Simulation summary

Q: What does r²SCAN give for an extra Co atom in amorphous Zn2SiO4 (mean over cells' lowest sites) (remark: not checked against measurements; a learned potential made the glass; charge or spin leaves the guest in some cells; inside a band)?
A: The transition level above valence band (0/-1) is 3.21 eV.